N1 O5 Sc5 in C2/m, #12, (100) surface, 14.0 Å film by DFT (r2SCAN) => vacuum work function 2.6 eV
Al1 C2 Nb4 P1 in P6̄m2, #187 by HSEsol => DOS within ~0.4 eV of E_F 0.299 states/eV per atom
uranium platinum silicide (UPt₂Si₂) in Fmmm, #69, Nb dopant on a U site (Nb(U)), 1 in 6 by BEEF-vdW (remark: doubtful: the moment doesn't fit the electron count, so bands are partly filled on this k-mesh) => M_tot per cell 2.64 μB, largest on-site spin moment 2.326 μB
Sc2ZrIr9 in P4/mmm, neutral Sc vacancy, 24-atom cell, from the pure elements by DFT (r2SCAN) => energy of formation 5.0 eV
zirconium vanadium nitride (ZrVN₂) in P3m1, #156, Nb dopant on a Zr site (Nb(Zr)) (site 1 of 3), 16.7% Nb by DFT (r2SCAN) => a 3.113 angstrom, c 14.69 angstrom, ⟨d_NN⟩ (dopant site, 6-fold coordination) 2.204 angstrom, atomic volume change ΔΩ/Ω_0 -1.111 %
Y8Si3Te4Se in R-3m, neutral C interstitial, 32-atom cell by r2SCAN+SOC => DOS within ~0.4 eV of E_F 0.277 states/eV per atom
intermetallic In₂Al in Fddd, #70, neutral Al interstitial (Alᵢ), 36-atom cell by DFT (r2SCAN) => maximum host-atom displacement 1.020 angstrom
alpha-zirconium diiodide in P2₁/m, #11, two-dimensional (2D) nanosheet, 1 layer by HSE06+D3 => CBM depth below vacuum 3.6 eV